compound; symmetry; functional; remark; energy of mixing from GeSiO4 and SnSiO4 in the C2221 structure [meV/atom]
SnGeSi2O8; #5; RPBE; doubtful: it includes the strain energy of another functional's geometry; 1.857